First-principles data

revPBE predicts that GeCSi6 (Pm) has an average volume per atom of 18.2 Å3/atom.